Computed values

| Compound | Symmetry | System | Theory | Remark | Result |
|---|---|---|---|---|---|
| second transition state in the aqueous cleavage of the Ti-O bond of Ti(OH)3-OTi(OH)3 (a cluster model of TiO2) by H2O2 (keeping its O-O bond) | - | 3 further explicit waters, etchant at 1 mol/L, a path on which the metal first binds the new group; at this point: 2 H transfers | ωB97M-V/SMD//B3LYP-D4 | - | Ti-O Wiberg bond order (bond to the leaving group) 0.83; intrinsic atomic orbital charge on the central Ti 1.51 e; intrinsic atomic orbital charge on the leaving O -0.76 e |
| a-SiO2 slab with 4.1 surface OH per nm² | - | reaction O-H* + Ru(tmm)(CO)3 → O-Ru(CO)3(tmm·H)* (Ru(tmm)(CO)3 = tricarbonyl(trimethylenemethane)ruthenium) at a full inhibitor layer of trimethoxy(phenyl)silane (bound by SiPh(OMe)3 + H* → SiC8H11O2* + CH4O; 2.1 per nm²), 1.45 nm² cell, gas at 10 Pa | transition-state theory on rev-vdW-DF2//r2SCAN+rVV10 | not checked against measurements; one patch of a glass that a learned potential made; the slab has a lower form; with estimated vibrations | Arrhenius activation energy of the reaction from the adsorbed state (250 °C) 1.74 eV; log10 of the rate constant of the reaction from the adsorbed state in s⁻¹ (250 °C) -4.8; log10 of the reverse rate constant in s⁻¹ (250 °C) 4.4; log10 of the forward rate per site in s⁻¹, ignoring the reverse reaction (250 °C) -13.7 |
| amorphous Si3N4 with 4.3 NH2 and 4.3 NH per nm² | - | tetrakis(tert-butoxo)hafnium adsorbed on a full inhibitor layer of acetic acid (bound by AcOH + NH2* → C2H3O2* + NH3; 4.3 per nm²), less one molecule per cell,, 1.16 nm² cell | ωB97M-V//r2SCAN+rVV10 | not checked against measurements; crowded by its periodic images; one patch of a glass that a learned potential made; the slab has a lower form | molecular adsorption energy (negative if bound) -1.50 eV |
| gas-phase dissociative electron attachment e⁻ + RhMeF → RhMe⁻ + F | - | - | B2GP-PLYP-D3(BJ)//ωB97X-D3(BJ) | not checked against measurements; spin-contaminated | thermochemical threshold energy at 0 K 3.10 eV |
| OH⁻-mediated Si–N bond breaking in the Si(NH2)3-NHSiF3 cluster model of silicon nitride in water | - | 3 further explicit waters, etchant at 1 mol/L, associative path | ωB97M-V/SMD//B3LYP-D4 | this method missed its lab check | electronic energy of the reactant complex relative to the separated reactants -51.0 kJ/mol; electronic energy of the first transition state relative to the separated reactants (Si-O forms and H transfer) -8.1 kJ/mol; electronic energy of the intermediate relative to the separated reactants (adduct) -55.8 kJ/mol; electronic energy of the second transition state relative to the separated reactants (Si-N breaks) -28.7 kJ/mol; electronic energy of the product complex relative to the separated reactants -83.6 kJ/mol |
| NiAl | Pm-3m | interstitial Al, Al-Al dumbbell on Al's site, oriented about ⟨01-1⟩ | RPBE + dilute-defect thermodynamics with r2SCAN vibrations | not checked against measurements | log10 of the equilibrium concentration per lattice site at 400 °C (stoichiometric crystal) -34.0; log10 of the equilibrium concentration per lattice site at 400 °C (0.2 at.% excess Al) -31.5; log10 of the equilibrium concentration per lattice site at 400 °C (0.2 at.% excess Ni) -35.3 |
| adjacent top–bottom S vacancy pair in free-standing monolayer 1T-HfS2 | - | - | HSE06 | a carrier spreads over the cell; such sites, shapes and spins missed their lab check | net spin moment (charge +1) 1 μB |
| interstitial H in amorphous In-Ga-Zn-O with an In:Ga:Zn atomic ratio of 3:2:1 | - | charge -1, as a hydroxyl whose O is bonded to In at 2.23 Å, In at 2.27 Å, In at 2.27 Å, with the next O 2.03 Å from H | r2SCAN | a learned potential made the glass; this method's wavenumbers just missed their lab check | harmonic O-H stretch wavenumber 3628 cm-1; O-H bond length 0.972 Å; Bader charge of H 0.59 e |
| O vacancy with 2 N replacing 2 neighboring O near the a-SiO2/a-InGaZnO4 interface (model 2) | - | 1.3 Å into the amorphous InGaZnO4 from interface 2 | r2SCAN | one site in one model; a metastable level in HSE06; the glass itself may hold the carrier; the same calculation in HSE06 missed its lab check | transition level above valence band of amorphous InGaZnO4 (+2/+1) 0.89 eV; transition level above valence band of amorphous InGaZnO4 (+1/0) 0.69 eV |
| (01-12) surface of InF3 | - | reaction In* + 3 F* + 3 SiBr4(g) → In vacancy + InBr3(g) + 3 SiFBr3(g) at a top In atom (originally bonded to 6 F), 1.17 nm² cell | rev-vdW-DF2//r2SCAN+rVV10 | r2SCAN+rVV10 missed its lab check on which materials etch | overall reaction energy per atom removed 0.46 eV |
| Zn-Si co-doped h-BN-like AlN (8.33% Zn, 8.33% Si of cation sites), constrained to be planar | - | stress-free, one quasi-random Al40Zn4Si4N48 cell | LDA | not checked against measurements | energy relative to the wurtzite phase 219.6 meV per formula unit |
| hydrogen-terminated silicon (110) surface with one H atom on each topmost Si | - | reaction Si-H* + SnCl4 → Si-SnCl3* + HCl, 1.25 nm² cell, gas at 10 Pa | transition-state theory on r2SCAN+rVV10 | this method missed its lab check on sticking probabilities; with estimated vibrations | log10 of the net rate per site in s⁻¹, ignoring competing reactions (150 °C) -18.0; log10 of the net rate per site in s⁻¹, ignoring competing reactions (250 °C) -14.6; log10 of the net rate per site in s⁻¹, ignoring competing reactions (350 °C) -12.2; log10 of the net rate per site in s⁻¹, ignoring competing reactions (450 °C) -10.5 |
| dissociation of adsorbed CH2C(CH)OH into adsorbed CHC(CH)OH and H on Ni(111) | - | - | harmonic transition-state theory on RPBE//rev-vdW-DF2 | - | log10 of the forward rate constant in s⁻¹ (200 °C) 8.8; log10 of the forward rate constant in s⁻¹ (300 °C) 9.6; log10 of the forward rate constant in s⁻¹ (400 °C) 10.2; log10 of the backward rate constant in s⁻¹ (300 °C, per site at unit coverages) 7.9 |
| Sc2RuIn | P4/mmm | (001) top surface, current in that plane and perpendicular to [100], single crystal with fully diffuse surfaces | r2SCAN + a Boltzmann size-effect model | not checked against measurements; its bulk resistivity comes from a calculation that missed its lab check | square-wire resistivity at 295 K (5 nm wide) 36.8 μΩ cm; square-wire resistivity at 295 K (10 nm wide) 28.3 μΩ cm; square-wire resistivity at 295 K (20 nm wide) 23.4 μΩ cm |
| NH2(ads) on Al3Sc(111), mixed Al–Sc termination | - | 1.16 nm² cell | optB88-vdW//rev-vdW-DF2 | not checked against measurements | mean formation energy per adsorbate (0.9 per nm², against NH3(g) and H2(g)) -1.10 eV; mean formation energy per adsorbate (3.4 per nm², against NH3(g) and H2(g)) -1.10 eV; mean formation energy per adsorbate (5.2 per nm², against NH3(g) and H2(g)) -1.01 eV; mean formation energy per adsorbate (6.9 per nm², against NH3(g) and H2(g)) -0.97 eV; mean formation energy per adsorbate (8.6 per nm², against NH3(g) and H2(g)) -0.95 eV; mean formation energy per adsorbate (10.3 per nm², against NH3(g) and H2(g)) -0.93 eV |
| m-hafnium oxide | - | S_O defect, charge -1, spin 1/2, on the O site with 3 Hf at a mean 2.08 Å, about C1 symmetry, nucleus: Hf with 7 O at 2.05 to 2.26 Å, 5.58 Å from the atom with the most spin | PBEsol on HSE06 geometries | - | net spin on the atom (in its Voronoi cell) 0.009 electrons |
| amorphous 1:1:4 indium-gallium-zinc oxide | - | H atom (neighbours Ga at 1.60 Å (which has 3 O), In at 2.21 Å (5 O); nearest O at 2.56 and 2.66 Å) at an O vacancy holding one H (charge -1; as H on metal; the missing O was bonded to 1 In, 1 Ga and 1 Zn; nearest metals Ga at 2.0 Å, In at 2.1 Å, Zn at 2.4 Å, In at 3.2 Å and Zn at 3.5 Å) | HSE06 on r2SCAN geometries | such values missed their lab check, which had only other elements; a learned potential made the glass; it may ionize in a larger cell; metals trap two of the electrons, and in HSE06 such forms are almost never as stable as charge +1 | quadrupole coupling C_Q of ²H 0.063 MHz; field-gradient asymmetry η 0.30 |
| cubic BAs | F-43m | vacancy on As's site, charge +1, no free-carrier scattering, 1e20 defects/cm³ | HSE06 (partly with r2SCAN force constants) + T-matrix and Boltzmann transport | the same calculation in r2SCAN missed its lab check on dopants that give free carriers; from a small supercell, whose images affect the defect strongly; a lower structure may have been missed; this charge state may not be the stable one | lattice thermal conductivity at 200 K 132 W/(m K); lattice thermal conductivity at 400 K 82.4 W/(m K); lattice thermal conductivity at 600 K 66.0 W/(m K) |
| amorphous 2:2:1 indium-gallium-zinc oxide | - | In atom (bonded to 5 O; 3.44 Å from the defect) at interstitial H (charge -1; as H on metal; nearest metals In at 1.9 Å, In at 1.9 Å, Zn at 3.0 Å, Ga at 3.3 Å and In at 3.4 Å) | LAK on r2SCAN geometries | such values missed their lab check, which had only other elements; a learned potential made the glass; usually not the lowest form at this charge | quadrupole coupling C_Q of ¹¹⁵In -133 MHz |
| H2O adsorbed on Cu(100), with half a layer of Cl in fourfold hollows (c(2×2)) | - | coverage 0.99 per nm², intact | rev-vdW-DF2 | not checked against measurements | adsorption energy (negative if bound) -0.14 eV |
| 4H-silicon carbide | No. 186 | migration of the P interstitial, path: the lowest for long-range travel within one plane, charge -1 | DD-r2SCAN | not checked against measurements | migration barrier 1.33 eV |
| second intermediate in the aqueous cleavage of the Si-N bond of SiH(NH2)2-NHSiH3 (a cluster model of hydrogen-rich nitride or polysilazane) by acid hydrolysis with H3O⁺ | - | 3 further explicit waters, etchant at 1 mol/L, associative path; at this point: adduct | B3LYP-D4/C-PCM | - | Si-N distance (bond to the leaving group) 1.777 Å; Si-O distance (new bond) 1.758 Å; angle between the new bond and the bond to the leaving group 90 degrees |
| orthorhombic Sb2Se3 | Pnma | C on Sb's site, on the 4c site with 5 Se neighbours at a mean 2.84 Å, with the pure elements as reservoirs | r2SCAN+rVV10 with HSE06 band edges | not checked against measurements | formation energy with Fermi level in mid gap 3.68 eV; most stable charge with Fermi level in mid gap 1 e |
| Mo in place of one Ni atom in the top plane of the Ni-terminated δ-Ni2Si(100) surface | - | axes b < a < c | rev-vdW-DF2 | - | height of Mo above the clean surface's top atoms 0.28 Å; displacement of Mo from the lattice site 0.28 Å; distance from Mo to the nearest Si 2.44 Å; distance from Mo to the nearest Ni 2.63 Å; Bader charge of Mo 0.29 e; largest displacement of a host atom 0.11 Å |